DFT results

| Crystal | Space group | System | Theory | Remark | Result |
|---|---|---|---|---|---|
| Zr2RuIn | P4/mmm | - | DFT-HSE06 | - | mean density of states in a window of roughly ±0.2 eV centred on EF 0.622 states/eV per atom; Fermi-surface average of vF 3.304 10⁵ m/s |
| CdCu2GeSe2Te2 | C2 | - | PET-OMAD-S (machine-learned potential) | without LO-TO splitting | highest phonon wavenumber at q = 0 (without LO–TO splitting) 241 cm⁻¹ |
| AgAl3Ti4 | I4/mmm | - | DFT-HSE06 | - | elastic stiffness c33 177.3 GPa; elastic stiffness c44 102.6 GPa; Poisson's ratio from the Hill-averaged bulk and shear moduli 0.290; vL (polycrystal) 6.418 km s⁻¹; transverse acoustic velocity vT in polycrystalline form 3.488 km s⁻¹; θD from elastic constants 458.1 K |
| Al2RhRu2Ti | Cmmm | uniaxial [010] strain of +2.4% | DFT-r2SCAN | - | cell parameter a 4.238 Å; b-axis lattice constant 12.90 Å; unit-cell edge length c 3.026 Å; D_calc 8.164 g cm⁻³; ⟨dNN⟩ 2.604 Å; shortest center-to-vertex distance in the Ru coordination polyhedron 2.604 Å |
| Ge2NiPtSi2 | R-3m | uniaxial [0001] strain of +2.4% | MACE-MPA-0 (machine-learned potential) | - | average volume per atom 16.4 Å3/atom |
| Zr3Nb2TiN6 | P3m1 | - | MACE-MPA-0 (machine-learned potential) | - | elastic stiffness c44 140.5 GPa; Poisson's ratio from the Hill-averaged bulk and shear moduli 0.257; vL (polycrystal) 8.275 km s⁻¹; transverse acoustic velocity vT in polycrystalline form 4.733 km s⁻¹; θD from elastic constants 698.7 K |
| Ag2La4O | I4/mmm | - | DFT-HSE06 | without LO-TO splitting | highest phonon wavenumber at q = 0 (without LO–TO splitting) 320 cm⁻¹ |
| As2GeO5 | Cmc2_1 | - | DFT-PBEsol | - | me* 0.76 m0 |
| KORb | P4_2/mmc | - | DFT-PBEsol | - | average volume per atom 23.3 Å3/atom |
| Co5As | Cmmm | - | DFT (LDA) | - | mean density of states in a window of roughly ±0.2 eV centred on EF 1.148 states/eV per atom; spin polarization around the Fermi energy -19.89 %; maximum atom-resolved spin moment 1.302 μ_B |
| Ag3VTe4 | P-43m | - | DFT-r2SCAN | - | average volume per atom 32.9 Å3/atom |
| OPScZn | R-3m | - | DFT-PBEsol | doubtful | mean high-frequency relative permittivity 10.74; directionally averaged long-wavelength refractive index 3.277 |